Within r²SCAN+rVV10 shifted to the HSE06 gap, AgCu2TaSe4 (P-42m) is found to have a n(E ⊥ c) at 589 nm of 2.83 and a n<sub>c</sub>(589 nm) of 2.70. Rb<sub>3</sub>La<sub>3</sub>PuS<sub>8</sub> (R-3m) was studied in r²SCAN+rVV10 shifted to the HSE06 gap, where its n(E ⊥ c) at 589 nm equals 2.36 and its n<sub>c</sub>(589 nm) equals 2.06.